Computed values

We ran DFT (PBEsol) on RaBaSe2 [Pmmm] (periodic 3/3 multilayer) and found that its average high-frequency dielectric constant is 5.409 and its directionally averaged long-wavelength refractive index is 2.326.